First-principles data

crystal  symmetry  method  enthalpy of formation [eV per atom]
MgCd3O4  Pmn21  r²SCAN  -1.60